Computed values

With r2SCAN with HSE06 band edges, we obtain for a Sc_Al center in ordered AlSb0.125As0.875 (space group F-43m, No. 216) (an ordered alloy, on the 16e site with 4 As neighbours at a mean 2.48 Å, with the pure elements as reservoirs) (remark: not checked against measurements) a formation energy with Fermi level in mid gap of -0.64 eV and a most stable charge with Fermi level in mid gap of 0.00 e.